the transition state in the aqueous cleavage of the Zr-N bond of Zr(OH)3-NHZr(OH)3 (a cluster model of the oxidised surface of a nitride of Zr) by OH⁻, 3 further explicit waters, etchant at 1 mol/L, hydrolysis; at this point: Zr-N breaks / B3LYP-D4/C-PCM / length of the Zr–N bond to the leaving group: 3.343 Å / imaginary-mode frequency ν$_{i}$ (magnitude): 87 1/cm